First-principles data

According to transition-state theory on rev-vdW-DF2//r²SCAN+rVV10, the reaction Hf(OtBu)4 → Hf(OtBu)3* + OtBu* (Hf(OtBu)4 = tetrakis(tert-butoxo)hafnium) at a full inhibitor layer of trimethoxy(propyl)silane (bound by Si(nPr)(OMe)3 → SiC6H15O3* + ½ H2; 1.9 per nm²) on Ru(0001) (clean surface) (lateral cell area 1.57 nm², under 10 Pa of gas) (remark: not checked against measurements; from a constrained structure, not a true saddle; the inhibitors move aside, over an unknown barrier; with estimated vibrations) has a log10 of the rate constant of the reaction from the adsorbed state in s⁻¹ (250 °C) of -25.8. According to transition-state theory on optB88-vdW//r²SCAN+rVV10, the reaction HfCpCl3 → Hf(C5H5)Cl2* + Cl* (HfCpCl3 = trichloro(cyclopentadienyl)hafnium) on a-HfO2 with an OH site density of 6.7 sites/nm² (lateral cell area 1.19 nm², under 10 Pa of gas) (remark: r2SCAN+rVV10 missed its lab check on sticking probabilities; one patch of a glass that a learned potential made) has a log10 of the rate constant of the reaction from the adsorbed state in s⁻¹ (250 °C) of 6.0. According to transition-state theory on HSE06-D3(BJ)//r²SCAN+rVV10, the reaction Hhfac → hfac* + H* (by O-H scission, opening one of the surface's Si-N bonds; Hhfac = hexafluoroacetylacetone (enol)) on amorphous Si3N4 with 4.3 NH2 and 4.3 NH per nm² (1.16 nm² cell, gas at 10 Pa) (remark: r2SCAN+rVV10 missed its lab check on sticking probabilities; its edge-sharing tetrahedra may be unusually reactive; one patch of a glass that a learned potential made; the slab has a lower form; with estimated vibrations) has a log10 of the rate constant of the reaction from the adsorbed state in s⁻¹ (250 °C) of 10.6. According to transition-state theory on ωB97M-V//r²SCAN+rVV10, the reaction hexyne → C6H10(CH3)* (in which the surface's Si-C bond parts, with what it took from the surface in brackets; hexyne = 3-hexyne) on methylated a-SiO2 (SiOCH model) with 2.8 Si-CH3 and 1.4 OH per nm² (lateral cell area 1.45 nm², under 10 Pa of gas) (remark: r2SCAN+rVV10 missed its lab check on sticking probabilities; one patch of a glass that a learned potential made; the slab may have a lower form; with estimated vibrations) has a log10 of the rate constant of the reaction from the adsorbed state in s⁻¹ (250 °C) of -23.8. At the transition-state theory on ωB97M-V//r²SCAN+rVV10 level, the reaction O-H* + MoO2Cl2 → O-MoO2Cl* + HCl at a full inhibitor layer of butylphosphonic acid (bound by BuPO3H2 + OH* → PC4H10O3* + H2O; 4.5 per nm²) on hydroxylated monoclinic ZrO2(-111) with 4.5 bridging OH nm⁻² (lateral cell area 1.33 nm², under 10 Pa of gas) (remark: not checked against measurements; from a constrained structure, not a true saddle; the reference layer relaxed to a lower form; with estimated vibrations) shows a log10 of the rate constant of the reaction from the adsorbed state in s⁻¹ (400 °C) of -15.7. According to transition-state theory on optB88-vdW//r²SCAN+rVV10, the reaction TaCl5 → TaCl5* (between the inhibitors) at a full inhibitor layer of (dimethylamino)trimethylsilane (bound by SiMe3(NMe2) → SiC5H14N* + ½ H2; 2.0 per nm²) on bare W(110) (1.48 nm² cell, gas at 10 Pa) (remark: not checked against measurements; from a constrained structure, not a true saddle; the inhibitors move aside, over an unknown barrier; the top may be a constrained point on the way into the layer; with estimated vibrations) has a log10 of the rate constant of the reaction from the adsorbed state in s⁻¹ (400 °C) of 8.4. According to transition-state theory on HSE06-D3(BJ)//r²SCAN+rVV10, the reaction O-[C5H13O2Si]* + Hf(NMe2)4 → O-Hf(NMe2)3* + [C5H13O2Si]NMe2 (Hf(NMe2)4 = tetrakis(dimethylamido)hafnium) at a full inhibitor layer of trimethoxy(propyl)silane (bound by Si(nPr)(OMe)3 + H* → SiC5H13O2* + CH4O; 2.0 per nm²) on amorphous WO3 surface bearing 4.1 OH groups per square nanometer, a model of the native oxide on W metal (lateral cell area 1.46 nm², under 10 Pa of gas) (remark: not checked against measurements; from a constrained structure, not a true saddle; its electronic state is in doubt; one patch of a glass that a learned potential made; with estimated vibrations) has a log10 of the rate constant of the reaction from the adsorbed state in s⁻¹ (250 °C) of -10.5. At the transition-state theory on optB88-vdW//r²SCAN+rVV10 level, the reaction Mo(CO)6 → Mo(CO)5* + CO at a full inhibitor layer of ethanol (bound by EtOH + OH* → C2H5O* + H2O; 5.4 per nm²) on a-Al2O3 with an OH site density of 7.2 sites/nm² (lateral cell area 1.11 nm², under 10 Pa of gas) (remark: not checked against measurements; a higher saddle may lie on the way; a surface atom is drawn up, over an unknown barrier; an unconfirmed saddle; one patch of a glass that a learned potential made; the slab has a lower form; with estimated vibrations) shows a log10 of the rate constant of the reaction from the adsorbed state in s⁻¹ (250 °C) of -14.9. At the transition-state theory on rev-vdW-DF2//r²SCAN+rVV10 level, the reaction [C4H9S]* + HfCl4 → Cl* + [C4H9S]HfCl3* at a full inhibitor layer of butanethiol (bound by BuSH + OH* → C4H9S* + H2O; 3.1 per nm²), less one molecule per cell, on a-Ta2O5 with an OH site density of 4.7 sites/nm² (lateral cell area 1.27 nm², under 10 Pa of gas) (remark: not checked against measurements; an unconfirmed saddle; one patch of a glass that a learned potential made; the slab has a lower form; with estimated vibrations) shows a log10 of the rate constant of the reaction from the adsorbed state in s⁻¹ (250 °C) of 5.4. According to transition-state theory on rev-vdW-DF2//r²SCAN+rVV10, the reaction MoCl5 → MoCl4* + Cl* at a full inhibitor layer of acetic acid (bound by AcOH + OH* → C2H3O2* + H2O; 4.1 per nm²), less one molecule per cell, on a-TiO2 with an OH site density of 4.1 sites/nm² (lateral cell area 1.46 nm², under 10 Pa of gas) (remark: not checked against measurements; one patch of a glass that a learned potential made; with estimated vibrations) has a log10 of the rate constant of the reaction from the adsorbed state in s⁻¹ (400 °C) of 7.3. At the transition-state theory on optB88-vdW//r²SCAN+rVV10 level, the reaction [C6H6N]* + RuCp2 → C5H5* + [C6H6N]Ru(C5H5) (RuCp2 = bis(cyclopentadienyl)ruthenium) at a full inhibitor layer of aniline (bound by aniline → C6H6N* + ½ H2; 4.5 per nm²), less one molecule per cell, on bare TiN(100) (1.78 nm² cell, gas at 10 Pa) (remark: not checked against measurements; from a constrained structure, not a true saddle; with estimated vibrations) shows a log10 of the rate constant of the reaction from the adsorbed state in s⁻¹ (250 °C) of -35.1. At the transition-state theory on ωB97M-V//r²SCAN+rVV10 level, the reaction BuSH → SBu* + H* (by S-H scission, opening one of the surface's Si-N bonds; BuSH = butanethiol) on NH2/OH/NH-terminated amorphous Si2N2O (1.7, 3.4 and 3.4 groups/nm², respectively) (lateral cell area 1.18 nm², under 10 Pa of gas) (remark: r2SCAN+rVV10 missed its lab check on sticking probabilities; its edge-sharing tetrahedra may be unusually reactive; one patch of a glass that a learned potential made; the slab has a lower form; with estimated vibrations) shows a log10 of the rate constant of the reaction from the adsorbed state in s⁻¹ (250 °C) of -4.6. At the transition-state theory on rev-vdW-DF2//r²SCAN+rVV10 level, the reaction H2 → H* + H* on OH-terminated wz-CoO(0001), 5.7 bridge-bonded OH per nm², a model for cobalt's native oxide (lateral cell area 1.40 nm², under 10 Pa of gas) (remark: r2SCAN+rVV10 missed its lab check on barriers; this method nearly closes the oxide's gap; with estimated vibrations) shows a log10 of the rate constant of the reaction from the adsorbed state in s⁻¹ (250 °C) of 8.2. At the transition-state theory on rev-vdW-DF2//r²SCAN+rVV10 level, the reaction Ru(chd)(CO)3 → RuC9H8O3* (in which its Ru-C bond parts; Ru(chd)(CO)3 = tricarbonyl(1,3-cyclohexadiene)ruthenium) on Pt(111) (clean surface) (lateral cell area 1.07 nm², under 10 Pa of gas) (remark: this method missed its lab check on sticking probabilities; its electronic state is in doubt; the adsorbed molecule has a nearly broken bond; the saddle may be that of another motion; with estimated vibrations) shows a log10 of the rate constant of the reaction from the adsorbed state in s⁻¹ (250 °C) of -6.8. According to transition-state theory on rev-vdW-DF2//r²SCAN+rVV10, the reaction Ge2H6 → GeH2* + H* + GeH3* (in which further bonds part too) on Si0.5Ge0.5(100)-p(2×2) (bare surface, buckled dimers) (lateral cell area 1.22 nm², under 10 Pa of gas) (remark: this method missed its lab check on sticking probabilities; a lower path may exist; one random arrangement of the alloy; with estimated vibrations) has a log10 of the rate constant of the reaction from the adsorbed state in s⁻¹ (250 °C) of 5.4. At the transition-state theory on rev-vdW-DF2//r²SCAN+rVV10 level, the reaction Si-H* + MoCl5 → Si-MoCl4* + HCl at a full inhibitor layer of butylphosphonic acid (bound by BuPO3H2 + H* → PC4H10O3* + H2; 5.1 per nm²), less one molecule per cell, on H-passivated Si(100)-2×1 with each dimer atom bonded to one H (lateral cell area 1.18 nm², under 10 Pa of gas) (remark: not checked against measurements; a higher saddle may lie on the way; an unconfirmed saddle; with estimated vibrations) shows a log10 of the rate constant of the reaction from the adsorbed state in s⁻¹ (400 °C) of -9.4.